First-principles data

According to DD-r2SCAN, the Sc(Hf)–S(O) pair in monoclinic hafnium oxide [P21/c, monoclinic] (global-minimum configuration found for each charge state) (remark: not checked against measurements) has a relaxation volume in charge state +3 with the Fermi level at the valence band maximum of 3.6 Å^3, a relaxation volume at charge +3, Fermi level at the bottom of the conduction band of 7.3 Å^3, a formation energy shift per percent of tensile biaxial (001) strain, q = +3, at E_F = E_V of -230 meV/% and a formation energy change per unit tensile strain under [100] uniaxial stress, q = +3, E_F at the valence band maximum of 32 meV/%.